First-principles data

r²SCAN on r²SCAN+rVV10 geometries gives a surface Cu atom (bonded to 9 Cu, and to O of the adsorbate; 0.1 Å above the adsorbate-free surface's top heavy atom; one of 2 alike) beside intact adsorbed Al(OMe)3 on bare Cu(111) (coverage 1.14 per nm²) a ground-state QTAIM charge of Cu of 0.16 e, a QTAIM charge of Cu in the presence of the core hole, including the hole's charge of 0.67 e and a CLS_max − CLS_min for Cu 2p3/2 over like atoms (initial state) of 0.05 eV.

r²SCAN predicts that an O atom (bonded to 1 In, 1 Ga and 1 Zn; 2.61 Å from the defect) at interstitial H (charge -1; as a hydroxyl; nearest metals Ga at 2.3 Å, Zn at 2.4 Å, Zn at 2.5 Å, Zn at 2.6 Å and In at 2.6 Å) in amorphous phase of InGaZnO4 (3 K/ps quench) (remark: such values missed their lab check; a learned potential made the glass; it may ionize in a larger cell; metals trap two of the electrons, and in HSE06 such forms are almost never as stable as charge +1) has a C_Q(¹⁷O) of 3.93 MHz and an electric field gradient asymmetry parameter of 0.75.

HSE06 ΔSCF gives a Si atom (bonded to 3 O at 1.61 to 1.62 Å and 1 N at 1.71 Å; bonded to the added N; 3.3 Å into the amorphous SiO2 from the interface) at an O vacancy with added N (charge 0; spin moment 1 μB; 1.8 Å into the amorphous SiO2 from the interface) in a stack of amorphous SiO2 on amorphous InGaZnO4 (model 2) (remark: atoms' shifts narrowly missed their lab check; one small model of the interface; the mean of any spin-split line; the frozen core made Si's shifts 12% too large in test molecules) a Si 2p binding energy shift with respect to the same atom without the defect of -0.09 eV.

transition-state theory on RPBE//r²SCAN+rVV10 predicts that the reaction O-Cu(dmap)* + H2O → O-Cu(OH)* + Hdmap (co-reactant's ligand exchange; following O-H* + Cu(dmap)2 → O-Cu(dmap)* + Hdmap; the grafted Cu is bonded to one O and one OH of the surface; dmap = 1-dimethylamino-2-propoxo) on hydroxylated α-cristobalite SiO2(101) with 4.9 single silanols per nm² (1.63 nm² cell) (remark: r2SCAN+rVV10 missed its lab check on barriers; the products lie above the transition state; the reference surface relaxed to a lower form) has a log10 k_ads→TS (k in s⁻¹) at 300 °C of 5.5 and a log10 k_ads→TS (k in s⁻¹) at 400 °C of 6.6.

RPBE//rev-vdW-DF2 predicts that Al(hfac)(CH3)2 adsorbed on Al/Cu-terminated θ-CuAl2(101) (hfac: hexafluoroacetylacetonate) (remark: the same calculation in rev-vdW-DF2 missed its lab check; some starts fell apart, so it may be short-lived) has an Ead (negative = bound) of 0.28 eV and a formation energy w.r.t. Al(s) + CH4(g) + H2O(g) + HF(g) + H2(g) of 11.33 eV.

r²SCAN gives a Ga atom (bonded to 4 O; 3.88 Å from the defect) at an O vacancy holding two H (charge +2; as one H on metal and a hydroxyl; the missing O was bonded to 2 Ga and 1 Zn; nearest metals Zn at 1.7 Å, Ga at 1.8 Å, Ga at 3.1 Å, Ga at 3.3 Å and Ga at 3.3 Å) in amorphous gallium-zinc oxide (2:1 Ga:Zn) (remark: such values missed their lab check; a learned potential made the glass; includes a lasting rearrangement of the glass) a C_Q (e²qQ/h) of ⁷¹Ga of 12.9 MHz and an electric field gradient asymmetry parameter of 0.86.

LC-ωPBE-D3(BJ)/SMD//B3LYP-D4 gives the In(OH)2(H2O)-PH2 + H2O2 reaction in water (In–P bond oxidation, cluster model of InP) (2 further explicit waters, etchant at 1 mol/L, an alternative to the lowest path found, multistep oxidation) (remark: this method missed its lab check; the metal has fewer neighbors than in many solids, so may react far more easily than its film; the metal may hold too few waters; ωB97M-V's barriers on metals are below measured ones) a ΔG‡(25 °C, largest rise from reactants or any earlier minimum) of 161.4 kJ mol⁻¹.

r²SCAN+rVV10//rev-vdW-DF2 gives the reaction SiI3OCH(CH3)2* → CH3CH(CH3)O* + SiI3* on Si/Ti-terminated C54-TiSi2(131) (axes a < b < c) (remark: the same calculation in rev-vdW-DF2 missed its lab check; it probably has a faster way to split) a TS energy vs. gas-phase reactant of -2.19 eV.

r²SCAN molecular dynamics gives one impact of a neutral 35 eV Ar atom on GaN(0001), with three Cl for every four top Ga atoms (incident along the normal, aimed at a point 0.1 Å from the highest atom, which is Cl, on a line that passes 0.13 Å from Cl 2.1 Å above the top and 0.40 Å from Ga at the top, slab at 0 K) (remark: one trajectory, not a mean) a final kinetic energy of the remaining atoms after 540 fs of 10.84 eV, a potential energy change at the end of the simulation (540 fs) of 11.09 eV and an energy dissipated by the damping representing the surrounding solid by the end of the 540 fs run of 11.31 eV.

PW6B95-D3(BJ)//ωB97X-D3(BJ) gives a reaction intermediate of ZrF4(g) + SiHCl3(g) → Zr(SiCl3)F3(g) + HF(g) (singlet, whose only reacting bonds are the old Zr-F and the new H-F) (remark: not checked against measurements) a ΔH(298 K) relative to separated reactants of 162.4 kJ mol⁻¹.

binary-encounter-Bethe (BEB) theory on G0W0 levels//ωB97X-D3(BJ) gives gaseous Si(NMe2)(OMe)3 (name: (dimethylamino)trimethoxysilane) (remark: not checked against measurements) an electron-impact ionisation rate coefficient for Maxwellian electrons at kT = 2 eV of 5e-16 m³/s, an electron-impact ionisation rate coefficient for Maxwellian electrons at kT = 3 eV of 4.2e-15 m³/s, an electron-impact ionisation rate coefficient for Maxwellian electrons at kT = 5 eV of 2.9e-14 m³/s and an electron-impact ionisation rate coefficient for Maxwellian electrons at kT = 10 eV of 1.6e-13 m³/s.

HSE gives Se_{O} in monoclinic ZrO2 (charge +1, spin 1/2, on the O site with 3 Zr at a mean 2.09 Å, about C1 symmetry, nucleus: O with 3 Zr at 2.06 to 2.27 Å, 2.42 Å from the atom with the most spin) (remark: this charge is never the stable one) a spin-up minus spin-down p occupation in the atom's PAW sphere of 0.191 electrons.

r²SCAN+rVV10 gives the band of the antisymmetric deformation of CH3 bonded to Si (4 modes per cell) at the reacting site after the step O-H* + O-SiMe2(NMe2)* → (O)2SiMe2* + HNMe2 (earlier: SiMe2(NMe2)2 binds at O-H and loses NMe2 as HNMe2) on hydroxylated (0001) surface of α-Al2O3 at a bridging OH coverage of 15.3 nm⁻² (1.4 nm² cell) (remark: such values missed their lab check in r2SCAN+rVV10; the product may have lower forms) a harmonic vibrational frequency of the band's lowest mode of 1437 cm-1 and a harmonic wavenumber of the highest mode in the band of 1446 cm-1.

r²SCAN+rVV10 predicts that S-on-O substitution near the interface between an amorphous Al2O3 overlayer and a MoS2 monolayer (6.6 Å into the amorphous Al2O3 from interface 1, at a site bonded to 3 Al) (remark: one site in one model; one charge is only metastable; the same calculation in HSE06 missed its lab check) has a Fermi level at the +1/0 charge-state crossover, relative to the monolayer MoS2 VBM of -0.34 eV.

ωB97M-V//r²SCAN+rVV10 predicts that the reaction Sn* + 4 F* + TMEDA(g) → Sn vacancy + SnF4(TMEDA)(g) (TMEDA = tetramethylethylenediamine) at a top Sn atom (originally bonded to 5 O and 1 F) on fluorinated rutile SnO2(110) slab with 9.3 surface F per nm² (1.29 nm² cell) (remark: not checked against measurements; sensitive to the slab's thickness) has an overall reaction energy per removed atom of 3.38 eV.

HISS predicts that a Si dangling bond back-bonded to three Si atoms near the Al2O3/Si(001) interface (0.5 Å into the Si from interface 2, the lower (001) face of Si against Al2O3, total charge 0, reaction: Si-F + H2O → Si-OH + HF) (remark: one path at one site in one model; an end point may not be fully relaxed; more than one step, with one saddle converged; the path dips below its end; not checked against measurements) has a reverse barrier of 1.08 eV.

rev-vdW-DF2 predicts that an ordered monolayer of the sulfonic acid C4H10O3S (R-SO3H → RSO3* + H*, R = butyl, H* on a surface anion) on clean RuO2(110) (2.55 molecules per nm², 1 per cell) (remark: this kind of calculation missed its lab check; r2SCAN+rVV10's magnetism here may be an artefact; without spin, though the layer may be magnetic) has an adlayer thickness from the outermost atom of the uncoated surface to that of the adsorbates, disregarding hydrogen of 4.0 Å.

HSE gives a regular Hf atom (as a self-trapping site) near the interface of HfO2/SiO2 on Si(001) (2.8 Å into the amorphous HfO2 from interface 3, the second interface of SiO2 with HfO2, at a site bonded to 5 O) (remark: one site in one model; shallow levels aren't counted) a stable charge state throughout the Si band gap of 0.00 e.

PBEsol ΔSCF on r²SCAN+rVV10 geometries gives a Zr atom (in Cl3Zr; bonded to 3 Cl, and to 2 O of the surface) of the adsorbed product of the step ZrCl4 → ZrCl3* + Cl* on pristine (-111) facet of m-HfO2 (coverage 0.76 per nm²) (remark: not checked against measurements; the product may have lower forms; less sure for a transition metal in a compound) a Zr 3d5/2 BE shift from Zr with 4 bonded Cl neighbors in ZrCl4 vapor of -1.77 eV.

CCSD(T)//ωB97X-D3(BJ) predicts that the gas-phase dissociative electron attachment e⁻ + Ni(CO)2(NCMe) → Ni(CO)2⁻ + MeCN (NCMe: acetonitrile) (remark: not checked against measurements; some of this molecule's thresholds have a large triples correction; spin-contaminated) has a 0 K thermochemical threshold energy of 0.72 eV.

PBE0-D3(BJ)//ωB97X-D3(BJ) predicts that the gas-phase ion-pair formation e⁻ + Mg(OH)(Me-amd) → Mg(Me-amd)⁺ + OH⁻ + e⁻ (Me-amd: N,N'-dimethylacetamidinato) (remark: not checked against measurements) has a 0 K thermochemical threshold energy of 8.95 eV.

PBEsol ΔSCF on r²SCAN+rVV10 geometries predicts that a C atom (bonded to 2 H, N and C; one of 2 alike) of intact adsorbed HNEt2 on bare Ru(0001) (coverage 0.99 per nm²) (remark: not checked against measurements) has a core-level C 1s binding-energy shift (relative to C bonded to 2 H, N and C in gaseous HNEt2, after adding the adsorbate-free surface's work function) of -0.62 eV.

r²SCAN+rVV10 on rev-vdW-DF2 geometries predicts that an ordered monolayer of the carboxylic acid C5H10O2 (R-COOH → RCOO* + H*, R = butyl, H* on a surface anion) on bare tetragonal SrTiO3(001), TiO2-ended (4.95 molecules per nm², 3 per cell) (remark: this kind of calculation missed its lab check; such changes were mostly too negative) has a work function shift relative to the uncoated surface, from the vacuum potential step in the absence of band bending of -0.63 eV.

r²SCAN with HSE06 band edges predicts that Er_{Li} in ferroelectric NbLiO3 (in the growth that favours it most, with chemical potentials relative to the elements of -4.85 eV for Er and -1.75 eV for Li) (remark: the guest's 4f shell is frozen; not checked against measurements) has a formation energy at the VBM for charge state +2 of -6.64 eV and a defect formation energy E^f for a mid-gap Fermi level of -1.61 eV.